{"compound": "Sr2Pd4PSb3", "space_group": "P-4m2", "system": "As substituting for P, 1 in 4", "method": "DFT (r2SCAN)", "D(E) averaged from about 0.4 eV below to about 0.4 eV above EF [states/eV per atom]": 0.459}
{"compound": "W2Ir5Pt", "space_group": "#38", "method": "DFT (r2SCAN)", "lattice parameter a [Å]": 4.417, "b-axis length [Å]": 5.533, "lattice constant c [Å]": 9.539}
{"compound": "In2AlAsSb2", "space_group": "#156", "system": "Si substitutional on Al (next to 4 Sb), Si doping level: 25%", "method": "DFT (PBEsol)", "remark": "doubtful", "M_tot per cell [μ_B]": 0.157, "largest local magnetic moment (spin contribution) [μ_B]": 0.053}
{"compound": "Ti2FeAl3(10-10) surface", "space_group": "#194", "system": "thickness t = 8.7 Å", "method": "DFT (PBEsol)", "net magnetic moment μ [μ_B/atom]": 0.12}
{"compound": "Fe2Pd8Sb", "space_group": "#12", "method": "hybrid DFT (HSE06)", "net magnetic moment μ [μ_B/atom]": 0.77}
{"compound": "L12 NbRh3", "system": "Pd substitutional on Rh, Pd doping level: 16.7%", "method": "vdW-DF-cx", "D(E) averaged from about 0.4 eV below to about 0.4 eV above EF [states/eV per atom]": 0.654}
{"compound": "LaAuAsH(11-20) surface", "space_group": "#156", "system": "thickness t = 6.5 Å", "method": "DFT (PBEsol)", "surface energy per unit area [J m⁻²]": 0.90}
{"compound": "Fe2Co2Ge", "space_group": "R-3m", "system": "(0001) surface, 12.4 Å film", "method": "hybrid DFT (HSE06)", "calculated band-gap energy [eV]": 0.00}